Calculated properties

[r²SCAN+rVV10] orthorhombic K3ScSb2 [Ibam, #72]: shortest Sc–Sb bond length = 2.88 Å, shortest K–Sb bond length = 3.49 Å